First-principles data

formula  space group  system  method  result
RhCoNiAl3  P3m1  -  PBEsol+DMFT  largest lasting moment of a d shell in the paramagnet 0.388 μB; largest instantaneous moment of a d shell 1.368 μB
AgCo₄Se₈(001)  F4̄3m  10.0-Å-thick slab  hybrid DFT (HSE06)  calculated band gap 0.00 eV
Ba2TiO4  P21/c  Fe substituting for Ti, 1 in 4  hybrid DFT (HSE06)  lattice constant a 6.162 Å; lattice constant b 7.664 Å; lattice constant c 11.76 Å; mean distance from the doped site to its 4 nearest neighbours 1.776 Å; change in volume per atom -1.034 %
GaRu₂Hf₃  P4/mmm  -  HISS  calculated band gap 0.00 eV